Computed values

Compound & Space group & Theory & Abbe number from the HSE06 band structure & ion-clamped IPA dielectric constant computed on HSE06 bands & HSE06 absorption coefficient at 193 nm [per μm] \\
\hline
monoclinic CrYO4F & C2/m & HSE06 with independent particles & 18.3 & 3.68 & 65.56 \\
tetragonal MnCs3Br5 & I4/mcm & HSE06 with independent particles & 35.9 & 2.91 & 25.85 \\
ilmenite-type MnGeO3 & R-3 & HSE06 with independent particles & 43.6 & 3.60 & 20.68 \\
monoclinic Ti3PbO7 & P21/m & HSE06 with independent particles & 25.3 & 4.20 & 86.99 \\
AgMgF5 & P-1 & HSE06 with independent particles & 12.7 & 2.72 & 89.75 \\